Simulation summary

* rhombohedral Ba3PtAu8 (R-3m): r²SCAN+SOC density of states within about 0.4 eV of the Fermi level 0.448 states/eV per atom
* tetragonal LaRhPdBiAs (P4/nmm): PBEsol density of states within about 0.4 eV of the Fermi level 0.445 states/eV per atom
* tetragonal AgAuIn4 (P4/nbm), superlattice with 1/1 periodicity: r²SCAN density 9.469 g/cm³, mean distance to the nearest neighbour 2.926 Å, lattice constant a 6.822 Å, lattice constant c 5.759 Å, mean distance from Ag to its 10 nearest neighbours 2.948 Å, mean distance from Au to its 10 nearest neighbours 2.935 Å
* hexagonal HfTi6In (P-6m2): WC density of states within about 0.4 eV of the Fermi level 1.271 states/eV per atom